LAK on r²SCAN geometries predicts that an O atom (bonded to 2 In and 1 Zn at 1.94 to 2.08 Å) in amorphous InGaZnO_x (In/Ga/Zn molar ratio 3/2/1) (defect-free, quenched sample 4) (remark: such values missed their lab check; a learned potential made the glass) has a ¹⁷O QCC (C_Q) of 5.42 MHz.
LAK on r²SCAN geometries gives a Zn atom (bonded to 4 O; 3.79 Å from the defect) at an O vacancy with one H 2.2 Å away (charge -1; as H on metal; the missing O was bonded to 2 In and 1 Zn; the metals nearest to the vacant site are In at 1.6 Å, Zn at 1.7 Å, In at 2.4 Å, Ga at 3.3 Å and In at 3.5 Å) in amorphous In-Ga-Zn oxide (In:Ga:Zn = 3:1:1) (remark: such values missed their lab check; a learned potential made the glass; it may ionize in a larger cell; metals trap two of the electrons, and in HSE06 such forms are almost never as stable as charge +1) a ⁶⁷Zn quadrupole coupling C_Q (eQV_zz/h) of 20.2 MHz.
DD-r²SCAN predicts that C replacing O next to As replacing Si in α-quartz silica in P3221 (net spin 0 μB at charge +1 and 1 μB at charge 0) (remark: it has rearranged away from the named sites; the same atoms are lower as another defect; such values missed their lab check) has a vertical luminescence energy for conduction-band electron capture, initial defect charge +1 of 4.55 eV, a vertical defect-to-conduction-band transition energy, initial charge 0 of 7.62 eV, a vertical emission energy for radiative hole capture at charge state 0 of 2.96 eV and a vertical hole photoionization energy of the defect in charge state +1 of 6.03 eV.
PBEsol ΔSCF on r²SCAN geometries gives Cu in an interstitial position next to Ba replacing Hf in monoclinic hafnium oxide (charge -1, atom: Cu with 4 O at 1.96 to 2.09 Å and 3 Hf at 2.50 to 2.80 Å, part of the defect) (remark: such values missed their lab check, which had only other elements) a Cu 2p core-level binding energy shift relative to substitutional Cu on the Hf site in charge state -3 of 2.52 eV.